- monoclinic Sc₅Se₇ (C2/m): r²SCAN ε″ (interband, 0.5 eV) 6.6, ε″ (interband, 0.75 eV) 6.0, ε″ (interband, 1 eV) 4.9, ε″ (interband, 1.25 eV) 2.6, ε″ (interband, 1.5 eV) 1.4, ε″ (interband, 2 eV) 0.92
- trigonal Ti₄CBi₂N (P3̄m1): r²SCAN ε″ (interband, 3 eV) 12, ε″ (interband, 5 eV) 12
- hexagonal Zr₅Si₃B (P6₃/mcm): r²SCAN ε″ (interband, 3 eV) 16, ε″ (interband, 5 eV) 12
- orthorhombic cobalt digermanide (CoGe₂) (Pnnm): r²SCAN ε″ (interband, 0.5 eV) 11, ε″ (interband, 0.75 eV) 10, ε″ (interband, 1 eV) 13, ε″ (interband, 1.25 eV) 18, ε″ (interband, 1.5 eV) 22, ε″ (interband, 2 eV) 19
- tetragonal LuMn₂Ge₂ (I4/mmm): r²SCAN ε″ (interband, 0.5 eV) 47, ε″ (interband, 0.75 eV) 26, ε″ (interband, 1 eV) 26, ε″ (interband, 1.25 eV) 22, ε″ (interband, 1.5 eV) 22, ε″ (interband, 2 eV) 16
- tetragonal V₂FeRu (P4/mmm): r²SCAN ε″ (interband, 0.5 eV) 65, ε″ (interband, 0.75 eV) 88, ε″ (interband, 1 eV) 43, ε″ (interband, 1.25 eV) 30, ε″ (interband, 1.5 eV) 26, ε″ (interband, 2 eV) 28
- trigonal Th₂CH₂ (P3̄m1): r²SCAN ε″ (interband, 3 eV) 5.2, ε″ (interband, 5 eV) 4.1
- Y4AsPTe2 (P2/m): r2SCAN+rVV10 ε″ (interband, 0.5 eV) 10, ε″ (interband, 0.75 eV) 4.2, ε″ (interband, 1 eV) 2.3, ε″ (interband, 1.25 eV) 1.4, ε″ (interband, 1.5 eV) 6.4, ε″ (interband, 2 eV) 4.6
- monoclinic La₂CuAl₂ (C2/m): r²SCAN ε″ (interband, 3 eV) 11, ε″ (interband, 5 eV) 6.7
- orthorhombic Fe₂PtCu (Cmmm): r²SCAN ε″ (interband, 0.5 eV) 33, ε″ (interband, 0.75 eV) 31, ε″ (interband, 1 eV) 25, ε″ (interband, 1.25 eV) 27, ε″ (interband, 1.5 eV) 24, ε″ (interband, 2 eV) 21
- rhombohedral La₄Se₃ (R3̄m): r2SCAN+rVV10 ε″ (interband, 3 eV) 3.8, ε″ (interband, 5 eV) 6.0
- trigonal LaAuAs (P3m1): r²SCAN ε″ (interband, 3 eV) 13, ε″ (interband, 5 eV) 7.9